When a (111)-oriented CaF2-type Al2Pt surface is calculated with r2SCAN, the surface energy is 1.3 J/m².